DFT results

InN, -4.5% biaxial strain in (10-10), no Poisson relaxation | GGA-PBEsol | computed band gap 0.00 eV [measured: unstrained InN (P63mc): band gap = 0.7 eV (approximate)]